{"formula": "otherwise clean InP(110)", "case": "reaction C2H5* + H* → C2H6(g) (recombinative desorption) at two top atoms that face each other across a trough (In-C2H5 and P-H), 1.47 nm² cell", "xc": "transition-state theory on HSE06-D3(BJ)//r²SCAN+rVV10", "remark": "r2SCAN+rVV10 missed its lab check on barriers", "log10 of the rate constant of crossing the barrier in s⁻¹ (400 °C)": 5.1, "log10 of the rate constant of crossing the barrier in s⁻¹ (550 °C)": 6.5, "log10 of the rate constant of crossing the barrier in s⁻¹ (700 °C)": 7.5}
{"formula": "amorphous oxide of Ga and Zn in the atomic ratio 2:1", "case": "Zn atom (bonded to 5 O; 3.91 Å from the defect) at interstitial H (charge -1; as H on metal; nearest metals Ga at 1.6 Å, Ga at 2.5 Å, Ga at 2.9 Å, Ga at 3.0 Å and Ga at 3.2 Å)", "xc": "r2SCAN", "remark": "not checked against measurements; a learned potential made the glass; usually not the lowest form at this charge; without the cell's charged background, about 0.2 eV higher per unit of positive charge; with the core hole its sign may differ", "initial-state Zn 1s binding-energy shift (relative to its element's mean in the defect-free film) [eV]": -0.60, "initial-state Zn 1s binding-energy shift (relative to the same atom without the defect) [eV]": 0.07}
{"formula": "β-Si3N4(0001) with 6.0 NH2 and 6.0 NH per nm²", "case": "band of the symmetric C-H stretch of CH3 bonded to C (6 modes per cell) at the reacting site after the step N-H* + Mo(NtBu)2(NMe2)2 → N-Mo(NtBu)2(NMe2)* + HNMe2, 1.5 nm² cell", "xc": "r²SCAN+rVV10", "remark": "not checked against measurements; the product may have lower forms", "infrared intensity (per cell, field normal to the surface) [km/mol]": 44}
{"formula": "amorphous In-Zn oxide (In:Zn = 1:2)", "case": "Zn atom (bonded to 3 O; to 4 O without the defect; 2.07 Å from the defect) at an O vacancy (charge +2; the missing O was bonded to 3 Zn; nearest metals Zn at 2.1 Å, Zn at 2.2 Å, Zn at 2.8 Å, Zn at 2.8 Å and Zn at 3.2 Å)", "xc": "r2SCAN", "remark": "not checked against measurements; a learned potential made the glass; without the cell's charged background, about 0.2 eV higher per unit of positive charge; with the core hole its sign may differ", "initial-state Zn 1s binding-energy shift (relative to its element's mean in the defect-free film) [eV]": 1.02, "initial-state Zn 1s binding-energy shift (relative to the same atom without the defect) [eV]": 1.10}
{"formula": "near-interface Ge dangling-bond defect backed by one Ge and two Si at SiO2 on relaxed Si0.5Ge0.5(001)", "case": "0.5 Å into the Si0.5Ge0.5 from interface 2, total charge 0, reaction: Ge• + HF → Ge-F + H", "xc": "r²SCAN+rVV10", "remark": "one path at one site in one model; not checked against measurements", "reaction energy from separated reactants to separated products [eV]": 0.96}
{"formula": "bixbyite In2O3", "sg": "Ia-3", "case": "Ge on In's site next to Mg on In's site, charge +1, spin 1/2, on the In site with 6 O at a mean 2.18 Å and the In site with 6 O at a mean 2.19 Å, about C1 symmetry, nucleus: Mg with 6 O at 2.09 to 2.28 Å, part of the defect, 2.12 Å from the atom with the most spin", "xc": "HSE06", "remark": "a lower, rearranged state exists; the isotropic part lacks core polarization", "principal ²⁵Mg hyperfine value (smallest in size) [MHz]": 3.29, "principal ²⁵Mg hyperfine value (middle in size) [MHz]": 3.95, "principal ²⁵Mg hyperfine value (largest in size) [MHz]": 4.05}
{"formula": "zinc-blende-structure ZnS(110), clean", "case": "etch step XeF2(g) → F (on 1 Zn) + XeF (on 1 S) (XeF2 breaking its Xe-F bond), 1.22 nm² cell", "xc": "r²SCAN+rVV10", "remark": "not checked against measurements", "adsorption energy before reaction (negative if bound) [eV]": -0.66, "reaction energy (from the separated reactants to the product) [eV]": -0.57}
{"formula": "gaseous RhF3", "xc": "PBE0-D3(BJ)//ωB97X-D3(BJ)", "energy of the singlet relative to the triplet [kJ/mol]": 49.6}
{"formula": "TiN(111) with a mixed O/OH termination (O:OH = 2:1) filling all sites of the next N layer", "case": "N atom (in C8H27HfN4; bonded to 2 C and Hf) of reacted Hf(NMe2)4 (turned into C8H27HfN4 (with H3 from the slab, on O)), coverage 0.62 per nm²", "xc": "PBEsol ΔSCF on r²SCAN+rVV10 geometries", "remark": "its lab check passed, but had no case like this; an idealized termination; other products may be lower; the hole is probably overscreened in this small cell; a charge-transfer final state, so the main line may lie higher", "core-level N 1s binding energy (from the Fermi level, calibrated to one measured line) [eV]": 399.66, "core-level N 1s binding-energy shift (relative to the substrate's own line) [eV]": 2.23}
{"formula": "rutile (titanium dioxide)", "case": "Mn substitutional on Ti (Mn_Ti), charge +1, spin 2, about C1 symmetry, nucleus: O with 1 Mn at 1.86 Å and 2 Ti at 1.95 to 1.96 Å, 1.86 Å from the atom with the most spin", "xc": "r²SCAN on HSE06 geometries", "remark": "a lower, rearranged state exists; in a test radical the isotropic part was over 25% off the all-electron value", "isotropic ¹⁷O hyperfine coupling a [MHz]": 1.17, "axial ¹⁷O hyperfine coupling b (A∥ = a + 2b) [MHz]": 1.70}
{"formula": "Te-doped InSb (F-43m, 2.3×10²⁰ cm⁻³, 1.56% of Sb sites substituted)", "case": "periodic array of neutral dopants, at the undoped r2SCAN+rVV10 lattice", "xc": "r2SCAN", "remark": "not checked against measurements", "change from spin-orbit coupling in the Fermi level's depth in the band (undoped host with as many electrons in rigid bands) [eV]": -0.123}
{"formula": "interfacial Zn in the Rh(111)/Ta-TaN(0001) coincidence interface (Ta-terminated TaN, WC structure type)", "case": "one solute atom per 1.00 nm², matched at 16:13 surface cells, rotated by 13.9°, TaN strained by 1.5% and 1.5%", "xc": "r2SCAN", "remark": "this method missed its lab check; an idealized interface, with no sites tried inside the TaN; the host has moments that may be an artifact; the conductor would break within itself first", "Rice-Wang change in the work of separation per solute atom (negative if embrittling) (solute on the TaN fracture surface) [eV]": 0.06, "change in the work of separation per area (solute on the TaN fracture surface) [J/m²]": 0.01}